crystal, symmetry, theory, result
AgCo2InTe6, P21, r2SCAN+rVV10, theoretical band gap 0.00 eV
BaO4Ti2, Pnma, r2SCAN+U, maximum local moment m_max 0.68 μ_B; saturation magnetisation μ_0M_s 0.00 T; energy change from FM to the most stable non-FM ordering -25 meV per magnetic atom
CoFeMn2, C2/m, r2SCAN meta-GGA, magnetic moment 0.00 μ_B/atom
chalcopyrite CuInSe2, I-42d, r2SCAN+rVV10, magnetic moment 0.00 μ_B/atom
As2Ga2O7Sr, R32, AFQMC on cohesion (with the RPA's size correction), atomisation energy per atom calculated with AFQMC 4.77 eV per atom; ratio of the correlation contribution to the total cohesive energy 42 %
B2BeO4, Pna21, r2SCAN meta-GGA, bulk modulus B 206 GPa
FeGaGe2, P4/nmm, r2SCAN meta-GGA, crystallographic density Dx 6.71 g/cm³; E_hull (compound itself excluded from the hull) 185 meV per atom; cohesive energy per atom 3.69 eV per atom; total DOS at the Fermi energy 0.34 per eV per atom
ZnBeSe2, Pna21, r2SCAN+rVV10, magnetic moment 0.00 μ_B/atom